Simulation summary

Al1 Ge1 O3 in P-31m
functional: r2SCAN+rVV10 with independent particles and G0W0's gap, at 230 nm
birefringence at 230 nm, if that lies below the direct gap: 0.109
refractive index at 230 nm, if that lies below the direct gap: 1.89